Calculations on MgGaAlO4 in R3m (with the lattice vectors of MgInAlO4) with G0W0+BSE yield a refractive index at 589 nm with excitons of 1.905.
Calculations on GaAl7N8 in Cmmm (+1% biaxial strain in the (001) plane) with HSE06+BSE yield a refractive index at 589 nm with excitons of 2.374.
With HSE06+BSE, we obtain for Sr3SeTe2 in P-3m1 a refractive index at 589 nm with excitons of 2.721.
With HSE06+BSE, we obtain for Mg3BeO4 in P63mc a refractive index at 589 nm with excitons of 1.791.
Calculations on InAl2BN4 in P-42m (pressurized to 2.5 GPa) with HSE06+BSE yield a refractive index at 589 nm with excitons of 2.422.
Calculations on zinc metagermanate (ZnGeO3) in Amm2 with HSE06+BSE yield a refractive index at 589 nm with excitons of 1.842.
Calculations on high-pressure clinoenstatite (magnesium metasilicate) (pressurized to 4 GPa) with HSE06+BSE yield a refractive index at 589 nm with excitons of 1.721. Experimentally, MgSiO3 (enstatite) at ambient pressure has a refractive index of 1.65 (approximate average index).
Calculations on TiSnO4 in I41/amd (on the lattice of HfSnO4) with HSE06+BSE yield a refractive index at 589 nm with excitons of 2.239.
Calculations on KNa2TlBr4 in P2/m with HSE06+BSE yield a refractive index at 589 nm with excitons of 2.102.
Calculations on SrZnOTe in P63mc with HSE06+BSE yield a refractive index at 589 nm with excitons of 2.740.
With HSE06+BSE, we obtain for AlBN2 in R3m (pressurized to 3 GPa) a refractive index at 589 nm with excitons of 2.260.
Calculations on zinc-blende SrO in F-43m with HSE06+BSE yield a refractive index at 589 nm with excitons of 1.938. As measured, SrO (Fm-3m) has a refractive index of 1.867 (at 600 nm).
Calculations on SrMgTe2 in R-3m with HSE06+BSE yield a refractive index at 589 nm with excitons of 3.069.
Calculations on RaSr2Se3 in P-3m1 (biaxially strained by +1% in the (11-20) plane) with HSE06+BSE yield a refractive index at 589 nm with excitons of 2.563.
Calculations on ordered Hf0.5Zr0.5O2 in Pmn21 (+3% uniaxial deformation along [100], cell otherwise fixed) with HSE06+BSE yield a refractive index at 589 nm with excitons of 2.418.
With HSE06+BSE, we obtain for ordered Ga0.25Al0.75N in C2/m (pressurized to 12 GPa) a refractive index at 589 nm with excitons of 2.350.
With HSE06+BSE, we obtain for CaMgS2 in P4/mmm (biaxially strained by +1.2% in the (001) plane) a refractive index at 589 nm with excitons of 2.555.
With HSE06+BSE, we obtain for ordered Ga0.5Al0.5N in R3m (under uniaxial strain of -1% in the [11-20] direction) a refractive index at 589 nm with excitons of 2.373.
With HSE06+BSE, we obtain for Na3LiSr2O4 in Cm a refractive index at 589 nm with excitons of 1.952.
Calculations on Ba2CdB2O6 in C2/m with G0W0+BSE yield a refractive index at 589 nm with excitons of 1.871.
With HSE06+BSE, we obtain for fluorite-type barium bromide a refractive index at 589 nm with excitons of 1.998. Experiment gives BaBr2 (orthorhombic, Pnma) a refractive index of 1.75 (at 589 nm).
With HSE06+BSE, we obtain for Ga4AlBN6 in R3 (pressurized to 8 GPa) a refractive index at 589 nm with excitons of 2.362.
Calculations on MgO in P42/mnm with HSE06+BSE yield a refractive index at 589 nm with excitons of 1.816. Experiment gives MgO (Fm-3m) a refractive index of 1.74 (mean index).
With HSE06+BSE, we obtain for calcium magnesium nitride (CaMg2N2) in P-3m1 (under uniaxial strain of -2.25% in the [0001] direction) a refractive index at 589 nm with excitons of 2.521.
Calculations on ordered Ba0.25Ca0.75S in Cmmm (+3% shear deformation between [001] and [100]) with HSE06+BSE yield a refractive index at 589 nm with excitons of 2.421.
Calculations on MgLa2GeO6 in C2/m with HSE06+BSE yield a refractive index at 589 nm with excitons of 2.147.
Calculations on Ca2MgS3 in Immm with G0W0+BSE yield a refractive index at 589 nm with excitons of 2.263.
With HSE06+BSE, we obtain for BaCaS2 in P63/mmc a refractive index at 589 nm with excitons of 2.423.
With HSE06+BSE, we obtain for Mg6HfO8 in Fm-3m a refractive index at 589 nm with excitons of 1.863.
Calculations on Ba2Ga2O5 in C2/m with HSE06+BSE yield a refractive index at 589 nm with excitons of 2.038.
Calculations on chalcopyrite MgSiN2 in I-42d (+1.5% uniaxial strain along [110]) with HSE06+BSE yield a refractive index at 589 nm with excitons of 2.141.
Calculations on K2AlH5 in P4/mmm with HSE06+BSE yield a refractive index at 589 nm with excitons of 1.943.